First-principles data

TaIBr4 [P-1, no. 2] was studied in HSEsol, where its computed least direct gap equals 2.59 eV, its density equals 4.95 g/cm³ and its energy above competing phases equals 5 meV/atom.
Cd4ZnSe5 [I-4] (temperature: 900, bands: hse06, carriers: electrons, doping: 19) was studied in phonons at Γ and the response to a field (r2SCAN), where its static permittivity, as AMSET was given it equals 10.1 and its polar phonon's effective energy equals 26 meV.
ordered CdTe0.8S0.2 [R3m, no. 160] was studied in strained cells' stresses (r2SCAN+rVV10), where its longitudinal modulus, as AMSET was given it equals 63 GPa.
CsMnH3 [P63/mmc] was studied in r2SCAN with independent particles and HSE06's gap, where absorption reaches 1 per μm (remark: by direct transitions alone, 0.28 eV above the indirect gap), where its photon energy at which absorption reaches 1 per μm equals 2.92 eV.
Within DFT (r2SCAN), a (110)-oriented NdAg8Zn4 surface [I4/mmm, no. 139] is found to have a work function of 3.84 eV.
Ta2V3Ge [P63/mmc, no. 194] was studied in DFT (r2SCAN), where its density equals 10.90 g/cm³, its energy above competing phases equals 18 meV/atom, its cohesive energy equals 5.92 eV/atom and its states at Fermi level equals 1.14 per eV per atom.
Y5AlS4 [I4/m, no. 87] was studied in DFT (r2SCAN), where its resistivity at 300 K of a square wire 8 nm wide in r2SCAN, with any correction for spin-orbit coupling equals 38.8 μΩ cm, its Drude lifetime of the electrons at 300 K in r2SCAN, with any correction for spin-orbit coupling equals 12.9 fs, its phonon-limited resistivity at 77 K by Ziman's formula in r2SCAN, with any correction for spin-orbit coupling equals 3.76 μΩ cm, its plasma energy in r2SCAN, with any correction for spin-orbit coupling equals 3.72 eV, its rise of the phonon-limited resistivity with temperature at 300 K in r2SCAN, with any correction for spin-orbit coupling equals 0.374 % per K and its ratio of the highest to the lowest resistivity by direction in r2SCAN, with any correction for spin-orbit coupling equals 1.38.
Sc2InN [P63/mmc, no. 194] was studied in DFT (r2SCAN), where its root-mean-square Fermi velocity equals 4.66 10⁵ m/s, its plasma frequency along a equals 5.04 eV, its plasma frequency along b equals 5.04 eV and its plasma frequency along c equals 1.88 eV.
Within DFT (r2SCAN), a (11-1)-oriented Bi5Fe2O12 surface [C2/m, no. 12] is found to have an ionization energy of 4.86 eV.
Within r2SCAN+rVV10, CuInSiSe4 [I-4, no. 82] is found to have a net magnetic moment of 0.00 μB/atom.
Pd5AlSb [Pnma, no. 62] was studied in DFT (r2SCAN), where its density equals 10.36 g/cm³, its energy above competing phases equals 37 meV/atom, its cohesive energy equals 4.36 eV/atom and its states at Fermi level equals 0.38 per eV per atom.
Ga3SiCN3 [Pm, no. 6] was studied in HSE06+D3, where its formation energy equals -0.61 eV/atom.